| Compound | Space group | System | Theory | Calculated band gap E$_{g}$ [eV] |
|---|---|---|---|---|
| ordered Sc$_{0.75}$In$_{0.25}$N | Cmmm, No. 65 | -2% strain applied along the [001] axis | GW (G₀W₀@PBE) | 1.71 |